Computed values

* amorphous SiO2 surface with an OH density of 4.1 nm⁻², reaction RuCpEt(CO)2 → Ru(C5H5)Et(CO)* + CO (RuCpEt(CO)2 = dicarbonyl(cyclopentadienyl)(ethyl)ruthenium) at a full inhibitor layer of (dimethylamino)trimethylsilane (bound by SiMe3(NMe2) + H* → SiC3H9* + C2H7N; 2.8 per nm²), cell footprint 1.45 nm²: rev-vdW-DF2//r2SCAN+rVV10 (remark: not checked against measurements; from a constrained structure, not a true saddle; one patch of a glass that a learned potential made; the slab has a lower form) apparent activation energy relative to the separated reactants 4.37 eV, barrier height measured from the adsorbed state 4.86 eV, ΔETS, inhibited minus uninhibited surface, each at its best site 2.96 eV
* clean (0001) surface of ruthenium, reaction [C6H17N2Si]* + CoCp(CO)2 → [C6H17N2Si]Co(C5H5)(CO)* + CO (CoCp(CO)2 = dicarbonyl(cyclopentadienyl)cobalt) at a full inhibitor layer of bis(dimethylamino)dimethylsilane (bound by SiMe2(NMe2)2 → SiC6H17N2* + ½ H2; 1.9 per nm²), cell footprint 1.57 nm²: rev-vdW-DF2//r2SCAN+rVV10 (remark: not checked against measurements; its electronic state is in doubt) apparent activation energy relative to the separated reactants 1.48 eV, barrier height measured from the adsorbed state 1.93 eV
* amorphous Si3N4 with 4.3 NH2 and 4.3 NH per nm², reaction N-H* + Ru(tmm)(CO)3 → N-Ru(CO)3(tmm·H)* (Ru(tmm)(CO)3 = tricarbonyl(trimethylenemethane)ruthenium) at a full inhibitor layer of acetylacetone (enol) (bound by Hacac + NH2* → C5H7O2* + NH3; 3.4 per nm²), less one molecule per cell,, 1.16 nm² cell: rev-vdW-DF2//r2SCAN+rVV10 (remark: not checked against measurements; its edge-sharing tetrahedra may be unusually reactive; one patch of a glass that a learned potential made; the slab has a lower form) apparent activation energy relative to the separated reactants 2.22 eV, barrier height measured from the adsorbed state 2.80 eV, ΔETS, inhibited minus uninhibited surface, each at its best site 1.83 eV